Simulation summary

formula, space group, system, functional, remark, result
rhombohedral YOF, R-3m, Re on Y's site, r2SCAN meta-GGA, -, "net atomic charge of Re from Bader analysis, defect charge state -4 0.06 e"
tausonite (TiSrO₃), -, Re dopant on a Sr site (Re_Sr), r2SCAN meta-GGA, this charge state isn't settled, "net atomic charge of Re from Bader analysis, defect charge state +2 2.16 e"
monoclinic HfO₂, No. 14, Re dopant on a Hf site (Re_Hf), r2SCAN meta-GGA, -, "net atomic charge of Re from Bader analysis, defect charge state -5 0.34 e"